Computed values

Formula & Symmetry & Method & Remark & Calculated total in-gap energy width of surface states [eV] & Calculated intrusion of filled surface bands into the bulk gap [eV] & Calculated energy depth to which empty surface states extend into the bandgap [eV] \\
\hline
Mg23ZnSb4As4N8 & Amm2 & a search for surface states (r2SCAN) & may differ on a face or cut of like energy & 0.00 & 0.00 & 0.00 \\
Be2GaPN4 & Pnma & a search for surface states (r2SCAN) & - & 0.39 & 0.22 & 0.18 \\